Compound, Symmetry, System, Method, Remark, Result
3C-SiC, F-43m, "interstitial Si, 3C polytype, charge +1, spin 1/2, about Cs symmetry, nucleus: Si with 3 C at 1.77 to 1.98 Å and 4 Si at 2.14 to 2.39 Å, part of the defect, 2.14 Å from the atom with the most spin", PBEsol on HSE06 geometries, this charge is never the stable one; the state is in doubt, Voronoi atomic spin population ρ 0.029 electrons
a-SiO2 surface with OH coverage of 4.1 nm⁻², -, "etch step (*O)3Si(OH) + HCOOH(g) → (*O)2Si(OCHO)(OH) + *OH (HCOOH breaking the Si-O back bond), at the Si that starts bonded to O at 1.59, O at 1.62, O at 1.64 and O at 1.65 Å, whose 1.62 Å bond breaks, 1.45 nm² cell", r2SCAN+rVV10, "one patch of a glass that a learned potential made; one site of one small amorphous model; the surface is metastable, as it has a lower form", "zero-point energy correction to the adsorption energy prior to reaction 0.05 eV; ΔZPE of reaction, from isolated reactants to product 0.01 eV"
baddeleyite-type TiO2 with 3 Zr for Ti in 8 formula units, -, "one quasi-random cell, stress-free", r2SCAN+rVV10, not checked against measurements; these methods wrongly put other TiO2 phases below rutile; the baddeleyite-type cell's phonons weren't tested, E − E_rutile -34.2 meV per formula unit
"Si:C (Fd-3m, [C] = 9.2×10²⁰ cm⁻³, 1.85% of Si sites)", -, "periodic array of neutral dopants, at the undoped r2SCAN lattice, no spin-orbit coupling", HSE06 on r2SCAN geometries, not checked against measurements; other states lie between the host-like edges, theoretical energy gap between the highest occupied and lowest unoccupied bands of the doped cell on the k-point mesh 0.931 eV
θ-TaN, "P-6m2, No. 187", "point defect C_i, in the lowest form on its migration path", PBEsol, a rival form or path lies close; a doubtful electronic state; not checked against measurements, V_rel 12.4 Å³
amorphous Ga-Zn oxide (Ga:Zn = 1:1), -, "Ga atom (neighbours O at 1.85, 1.90 and 1.90 Å; nearest metal Zn at 2.89 Å; 1.77 Å from the defect) with the most spin in its sphere at an O vacancy (charge +1; the missing O was bonded to 2 Ga and 2 Zn; nearest metals Ga at 1.8 Å, Ga at 1.8 Å, Zn at 2.3 Å, Zn at 2.4 Å and Zn at 3.5 Å)", LAK on r2SCAN geometries, a learned potential made the glass; this form is never the stable one in HSE06, s contribution to the local spin moment in the PAW sphere 0.100 electrons; l = 1 projected spin population in the atom's PAW augmentation sphere 0.085 electrons; spin-up minus spin-down d occupation in the atom's PAW sphere 0.010 electrons
CH3Cl on Mo(321), -, -, r2SCAN+rVV10//rev-vdW-DF2, the same calculation in rev-vdW-DF2 missed its lab check, "Ead (negative = bound) -1.03 eV; ΔE_form with CH4, HCl and H2 gases as the energy reference -0.08 eV"
[La(C2H4NO2)(H2O)8]2+ in water, -, "tricapped trigonal prismatic, singlet, ligand bound by 1 carboxyl O; ligand, in any protonation state: glycinate", B3LYP-D4/C-PCM with no outer waters, -, La–O_carboxyl bond distance 2.643 Å; shortest La–OH2 bond length 2.599 Å; longest La–OH2 bond length 2.709 Å